Simulation summary

formula; case; method; remark; average Born effective charge of Li along the a axis [e]; average Z*bb(Li) [e]; mean cc component of the Born effective charge tensor of Li [e]; average Born effective charge of O along the a axis [e]; average Z*bb(O) [e]; mean cc component of the Born effective charge tensor of O [e]
rutile TiO2 supercell (16 formula units) with 3 Ta and 1 Li substituting for Ti atoms; lowest arrangement found, stress-free, space group Cm, the ideal rutile cell's axes a ≤ b; PBEsol on r2SCAN+rVV10 geometries; "not checked against measurements; the rutile cell can't hold a distortion that may lower it"; 1.29; 1.29; 1.36; -3.00; -3.00; -3.56